compound & symmetry & system & method & remark & formation energy [eV] \\
\hline
Ru3PtNi3Ge4 & P3m1 & neutral Ge vacancy (8-fold site), 33-atom cell, from the pure elements & BEEF-vdW & doubtful: it includes the strain energy of another functional's geometry & 2.52 \\
monoclinic ordered AlAs$_{0.4}$Sb$_{0.6}$ & Cm & neutral aluminum monovacancy (site 5 of 5), 70-atom supercell, referenced to the pure elements & MACE-MPA-0 (machine-learned potential) & - & 1.93 \\
monoclinic W$_{3}$VS$_{7}$Se & Pm & neutral sulfur monovacancy (site 1 of 7), 24-atom supercell, referenced to the pure elements & TM & doubtful: it includes the strain energy of another functional's geometry & 3.35 \\
monoclinic ordered In$_{0.75}$Ga$_{0.125}$Al$_{0.125}$N & Cm & neutral nitrogen monovacancy (site 4 of 8), 32-atom supercell, referenced to the pure elements & HSE & doubtful: it includes the strain energy of another functional's geometry & 2.48 \\
trigonal Sr$_{3}$Ti$_{2}$SnO$_{9}$ & P$\bar{3}$m1 & neutral strontium monovacancy (site 2 of 2), 30-atom supercell, referenced to the pure elements & r²SCAN & - & 9.67 \\
Au1 Ir2 Te4 & Fd$\bar{3}$m & neutral V$_\text{Ir}$, supercell size: 56 atoms, reference: pure elements & r²SCAN+SOC & doubtful: it includes the strain energy of another functional's geometry & 1.97 \\
MnCr2GeSe6 & R3 & neutral Cr interstitial, 30-atom cell, from the pure elements & r²SCAN+rVV10 & doubtful: it includes the strain energy of another functional's geometry & -1.41 \\
MgSb2F8 & - & neutral F vacancy (site 1 of 3) in a sheet, 33-atom cell, from the pure elements & r²SCAN+D3(BJ)-ATM & - & 4.98 \\
rhombohedral Fe$_{3}$Ni & R$\bar{3}$m & neutral iron monovacancy, supercell of 32 atoms, under nickel-rich conditions & r²SCAN & - & 1.93 \\
MgCd5Te6 & P-4m2 & neutral Cd interstitial, 24-atom cell, from the pure elements & GGA-PBEsol & doubtful & 1.48 \\
orthorhombic Ti$_{3}$NbGe$_{8}$ & C222 & neutral germanium monovacancy (next to 5 Ge, 1 Nb and 4 Ti), 24-atom supercell, referenced to the pure elements & HSE & doubtful: it includes the strain energy of another functional's geometry & 1.75 \\
FeRh4CuGa2 & P4/mmm & neutral Fe vacancy, 32-atom cell, from the pure elements & r²SCAN & - & 2.05 \\
cubic Sr$_{2}$TiTaO$_{6}$ & Fm$\bar{3}$m & neutral titanium monovacancy, 40-atom supercell, referenced to the pure elements & r²SCAN & - & 4.96 \\
K2PdSe2 & Immm & neutral Se vacancy, 35-atom cell, from the pure elements & r²SCAN & - & 2.70 \\
Mg3GaAlN4 & Cc & neutral Ga vacancy, 36-atom cell, from the pure elements & HSE & doubtful: it includes the strain energy of another functional's geometry & 6.35 \\
tetragonal La$_{2}$Co$_{3}$NiSi$_{4}$ & P$\bar{4}$m2 & neutral cobalt monovacancy (site 3 of 3), 30-atom supercell, referenced to the pure elements & r²SCAN & - & 1.47 \\
tetragonal Fe$_{7}$Ir & I4/mmm & neutral iron monovacancy (site 1 of 3), supercell of 32 atoms, under iron-rich conditions & r²SCAN & - & 1.83 \\
triclinic Y$_{6}$Sb$_{2}$As$_{3}$Te & P$\bar{1}$ & neutral native tellurium interstitial, 36-atom supercell, referenced to the pure elements & r²SCAN+SOC & doubtful: it includes the strain energy of another functional's geometry & 3.15 \\
Ti4NbAl5 & Cm & neutral Nb interstitial, 30-atom cell, from the pure elements & r²SCAN & doubtful: a label or description may not fit the structure that was computed & 2.40 \\
tetragonal Mg$_{2}$Rh$_{2}$Si & P4/mbm & neutral rhodium monovacancy, 40-atom supercell, referenced to the pure elements & GGA-PBEsol & - & 2.09 \\
trigonal In$_{5}$GaP$_{4}$As$_{2}$ & P3m1 & neutral antisite arsenic on the indium sublattice (site 5 of 5), 36-atom supercell, referenced to the pure elements & r²SCAN & - & 2.23 \\
rhombohedral Sc$_{4}$IrPt$_{2}$Zn & R$\bar{3}$m & neutral antisite scandium on the platinum sublattice, 32-atom supercell, referenced to the pure elements & HSE & doubtful: it includes the strain energy of another functional's geometry & 3.56 \\
tetragonal Hf$_{4}$Mn & I4/m & neutral carbon in an interstitial position, supercell of 25 atoms, under hafnium-rich conditions & r²SCAN+rVV10 & - & -1.67 \\
monoclinic YCo$_{4}$Ni$_{8}$ & C2/m & neutral antisite cobalt on the nickel sublattice (10-fold site), 26-atom supercell, referenced to the pure elements & HSE & doubtful: it includes the strain energy of another functional's geometry & 0.24 \\
monoclinic Ga$_{4}$Al$_{4}$N$_{7}$P & Cm & neutral nitrogen monovacancy (site 7 of 7), 32-atom supercell, referenced to the pure elements & rMS-RPBEl & doubtful: it includes the strain energy of another functional's geometry & 4.68 \\
tetragonal ScIr$_{2}$In & P4/mmm & neutral indium monovacancy, 32-atom supercell, referenced to the pure elements & r²SCAN & - & 3.43 \\
hexagonal SrHOI & P6$_{3}$mc & neutral native iodine interstitial, 32-atom supercell, referenced to the pure elements & r²SCAN+rVV10 & - & 2.00 \\
trigonal Y$_{3}$As$_{2}$Bi & P$\bar{3}$m1 & neutral antisite bismuth on the arsenic sublattice, 24-atom supercell, referenced to the pure elements & GGA-PBEsol & - & 1.60 \\
Ti6PdAu & Pm-3 & neutral Pd vacancy, 32-atom cell, from the pure elements & AM05 & doubtful: it includes the strain energy of another functional's geometry & 4.22 \\
trigonal ordered Sn$_{0.25}$Ge$_{0.6875}$Si$_{0.0625}$ & P3m1 & neutral antisite germanium on the tin sublattice (site 1 of 4), 48-atom supercell, referenced to the pure elements & GGA-PBEsol & - & -0.22 \\
tetragonal Mo$_{4}$Cr$_{5}$ & I4/mmm & neutral molybdenum monovacancy, supercell of 27 atoms, under molybdenum-rich conditions & SCAN & doubtful: it includes the strain energy of another functional's geometry & 3.08 \\
orthorhombic ordered Mg$_{0.5}$Cd$_{0.5}$S$_{0.5}$Te$_{0.5}$ & Pmm2 & neutral antisite sulfur on the tellurium sublattice, 32-atom supercell, referenced to the pure elements & GGA-PBEsol & - & -0.86 \\